First-principles data

Task: estimate the GFN1-xTB (tight binding) result for GeSi4C2 [Cm].
Answer: mean density of states in a window of roughly ±0.4 eV centred on EF 0.179 states/eV per atom

Q: What does r2SCAN+rVV10 give for Mn substituting for Sb in Pt2SbSe3 [P-3] (1 in 6)?
A: The mean density of states in a window of roughly ±0.4 eV centred on EF is 0.354 states/eV per atom, the degree of spin polarisation around EF is -1.63 %, the cell spin magnetic moment is 4.551 μ_B and the highest spin magnetic moment among all atomic sites is 4.547 μ_B.

Task: estimate the r2SCAN+rVV10 result for a neutral Hf vacancy in ScHf2Fe9 [R-3m] (36-atom cell).
Answer: mean density of states in a window of roughly ±0.4 eV centred on EF 0.644 states/eV per atom, degree of spin polarisation around EF -42.15 %, cell spin magnetic moment 57.37 μ_B and highest spin magnetic moment among all atomic sites 2.690 μ_B

Task: estimate the r2SCAN+D3(BJ) result for PtTe [#166].
Answer: mean density of states in a window of roughly ±0.4 eV centred on EF 0.441 states/eV per atom

Task: estimate the r²SCAN result for the point defect Ta_Ti (site 2 of 2) in SnTi4C2P [#187] (1 in 16).
Answer: mean density of states in a window of roughly ±0.4 eV centred on EF 0.344 states/eV per atom

Q: What does HSE06 give for the neutral point defect Sn_Cu (site 3 of 3) in Sn4Cu3Au4Ni [#47] (24-atom cell)?
A: The mean density of states in a window of roughly ±0.4 eV centred on EF is 0.293 states/eV per atom.

Q: What does r²SCAN give for Fe substituting for Ni in LaNiO3 [R-3c] (1 in 8) (remark: doubtful: the cells may be in different spin or electronic states, so their differences needn't come from the stated change)?
A: The mean density of states in a window of roughly ±0.4 eV centred on EF is 0.119 states/eV per atom.

Q: What does HSE06 give for VNbCSn [P-6m2]?
A: The mean density of states in a window of roughly ±0.4 eV centred on EF is 0.472 states/eV per atom.

Task: estimate the HSE06 result for the neutral point defect Ag_Sc in Al2AgSc2 [#127] (30-atom cell).
Answer: mean density of states in a window of roughly ±0.4 eV centred on EF 0.505 states/eV per atom

Task: estimate the r²SCAN result for the point defect Cr_Pd (site 1 of 2) in NiPd3Se4 [#84] (1 in 12) (remark: doubtful: the average over energy may be far from the value at the Fermi level itself, and can even change the other way).
Answer: mean density of states in a window of roughly ±0.4 eV centred on EF 0.519 states/eV per atom and degree of spin polarisation around EF 5.81 %

Q: What does PBEsol give for the point defect Sn_Al (next to 6 Al and 6 Cu) in Al4Cu3 [#166] (25% Sn)?
A: The mean density of states in a window of roughly ±0.4 eV centred on EF is 0.323 states/eV per atom.

Task: estimate the rev-vdW-DF2 result for Cu3Ba2O5 [#65].
Answer: mean density of states in a window of roughly ±0.4 eV centred on EF 0.296 states/eV per atom